| formula | symmetry | functional | result |
|---|---|---|---|
| BaRuO3 | R-3m | r2SCAN | ρ 6.76 g cm⁻³; energy relative to the most stable decomposition products 16 meV per atom; cohesive energy 5.40 eV/atom |
| trigonal yttrium hafnium nitride YHf2N3 | P-3m1 | r2SCAN | ρ 10.87 g cm⁻³; energy relative to the most stable decomposition products 16 meV per atom; cohesive energy 7.14 eV/atom; D(E_F) 0.25 per eV per atom |
| cubic silver hafnium sulfide Ag4Hf3S8 | P4_332 | r2SCAN+rVV10 | ρ 6.48 g cm⁻³; energy relative to the most stable decomposition products 36 meV per atom; cohesive energy 4.91 eV/atom |
| Li2Si6O13 | P21/c | r2SCAN | ρ 2.42 g cm⁻³; energy relative to the most stable decomposition products 30 meV per atom; cohesive energy 6.15 eV/atom |
| triclinic Gd16Si8O39 | P1 | r2SCAN | ρ 6.75 g cm⁻³; energy relative to the most stable decomposition products 11 meV per atom; cohesive energy 6.91 eV/atom |
| orthorhombic titanium selenide TiSe5 | Cmcm | r2SCAN+rVV10 | ρ 5.03 g cm⁻³; energy relative to the most stable decomposition products 4 meV per atom; cohesive energy 3.72 eV/atom; D(E_F) 0.01 per eV per atom |
| monoclinic lanthanum tungsten molybdenum nitride La2WMoN6 | C2 | r2SCAN | ρ 6.47 g cm⁻³; energy relative to the most stable decomposition products 11 meV per atom |
| cubic cobalt aluminum silicide Co3AlSi3 | Ia-3d | r2SCAN | ρ 5.99 g cm⁻³; cohesive energy 4.97 eV/atom; D(E_F) 0.333 per eV per atom |